{"compound": "C₂GePTi₄", "space_group": "P6̄m2, No. 187", "system": "V(C)⁰ defect, supercell of 32 atoms", "method": "r2SCAN meta-GGA", "average outward relaxation of the first-neighbor shell around the defect [angstrom]": 0.072, "max. displacement of host atoms [angstrom]": 0.075}
{"compound": "Pd12Au3Bi", "space_group": "P4/mmm", "system": "neutral Au vacancy (site 1 of 2), 32-atom cell", "method": "r2SCAN meta-GGA", "average outward relaxation of the first-neighbor shell around the defect [angstrom]": -0.060, "max. displacement of host atoms [angstrom]": 0.096}
{"compound": "AlCu₂Ti", "space_group": "P6₃/mmc, No. 194", "system": "V(Cu)⁰ defect, supercell of 32 atoms", "method": "r2SCAN meta-GGA", "average outward relaxation of the first-neighbor shell around the defect [angstrom]": -0.046, "max. displacement of host atoms [angstrom]": 0.155}
{"compound": "AuCu₄La", "space_group": "F4̄3m, No. 216", "system": "Au(Cu)⁰ defect, supercell of 24 atoms", "method": "r2SCAN meta-GGA", "average outward relaxation of the first-neighbor shell around the defect [angstrom]": 0.067, "max. displacement of host atoms [angstrom]": 0.100}
{"compound": "BaO₈ScV₂", "space_group": "P3̄m1, No. 164", "system": "Sc(V)⁰ defect, supercell of 36 atoms", "method": "r2SCAN meta-GGA", "average outward relaxation of the first-neighbor shell around the defect [angstrom]": 0.241, "max. displacement of host atoms [angstrom]": 0.543}
{"compound": "Al₇CaNi₅", "space_group": "Imm2, No. 44", "system": "V(Ni)⁰ defect (next to 6 Al and 4 Ni), supercell of 26 atoms", "method": "r2SCAN meta-GGA", "average outward relaxation of the first-neighbor shell around the defect [angstrom]": 0.034, "max. displacement of host atoms [angstrom]": 0.118}
{"compound": "AlCu₇", "space_group": "Fm3̄m, No. 225", "system": "V(Cu)⁰ defect (next to 12 Cu), supercell of 32 atoms", "method": "r2SCAN meta-GGA", "average outward relaxation of the first-neighbor shell around the defect [angstrom]": -0.027, "max. displacement of host atoms [angstrom]": 0.027}
{"compound": "GaIn₂N₅Sc₂", "space_group": "R3̄m, No. 166", "system": "V(In)⁰ defect, supercell of 30 atoms", "method": "r2SCAN meta-GGA", "average outward relaxation of the first-neighbor shell around the defect [angstrom]": 0.145, "max. displacement of host atoms [angstrom]": 0.176}